DFT results

W2Ga (Cmcm) | a learned potential, on a structure that the potential relaxed and DFT didn't | MLIP-relaxed volume (no DFT relaxation): 16.31 A^3/atom | E$_f$ (MLIP energy and geometry, not DFT-relaxed): 0.163 eV per atom | MLP-predicted formation energy with respect to competing phases for a structure relaxed by the MLP only, without DFT: 202 meV atom⁻¹
BrMoS$_7$Se$_8$Si$_7$ (P1) | a learned potential, on a structure that the potential relaxed and DFT didn't | MLIP-relaxed volume (no DFT relaxation): 24.89 A^3/atom | E$_f$ (MLIP energy and geometry, not DFT-relaxed): -0.550 eV per atom | MLP-predicted formation energy with respect to competing phases for a structure relaxed by the MLP only, without DFT: 137 meV atom⁻¹